Formula & Symmetry & System & Theory & Electron effective mass [m_e] \\
\hline
tetragonal MgLaLuO$_{4}$ & I4mm & - & DFT (r2SCAN) & 0.55 \\
rhombohedral GeSi$_{6}$ & R3m & - & DFT-PBEsol & 0.26 \\
orthorhombic Sc$_{3}$InN$_{4}$ & Cmmm & uniaxial [001] strain of +2%, laterally clamped & revPBE & 0.33 \\
trigonal ZrTiS$_{2}$Se$_{2}$ & P3m1 & - & r2SCAN+rVV10 & 0.74 \\